{"compound": "amorphous Al3O3N with one added Rh atom", "system": "charge q = +1, average of all cells", "method": "r²SCAN", "remark": "not checked against measurements; a learned potential made the glass", "ΔE‡ for 10 Å migration from the lowest-energy site [eV]": 2.70}
{"compound": "SiO2 on Si0.5Ge0.5(001) strained to Si", "system": "Ge atom (bonded to 2 Si at 2.36 to 2.37 Å and 2 Ge at 2.39 to 2.42 Å; 2.7 Å from the defect's centre; 7.8 Å into the Si0.5Ge0.5 from the interface) at interstitial H (charge -1; 7.9 Å into the Si0.5Ge0.5 from the interface) in a stack", "method": "r²SCAN ΔSCF on HSE06 geometries", "remark": "atoms' shifts narrowly missed their lab check; one small model of the interface; the alloy is an ordered stand-in", "Ge 2p CLS vs. the same atom with the defect absent [eV]": -0.47}